{"formula": "Ca2MnBr6", "sg": "R-3", "xc": "rev-vdW-DF2", "G_VRH [GPa]": 9.22, "VRH Young's modulus [GPa]": 23.45, "elastic constant C11 [GPa]": 43.86, "elastic constant C12 [GPa]": 12.44, "elastic constant C13 [GPa]": 8.28, "elastic constant C33 [GPa]": 20.23}